{"compound": "free-standing ZrO2 slab (parent phase: tetragonal P42/nmc, orientation: (100), cation layers: 8)", "system": "indexing cell 3.6 × 3.6 × 5.2 Å, biaxial strain: -3%, adsorbates: none", "method": "r2SCAN+rVV10", "remark": "not checked against measurements; the film left that phase as it relaxed, and what it became depends on the search", "mean cation Bader charge in cation layer 1 (counted from the surface, mean of both faces) [e]": 2.62, "mean cation Bader charge in cation layer 2 (counted from the surface, mean of both faces) [e]": 2.66, "mean cation Bader charge in cation layer 3 (counted from the surface, mean of both faces) [e]": 2.69, "mean cation Bader charge in cation layer 4 (counted from the surface, mean of both faces) [e]": 2.68}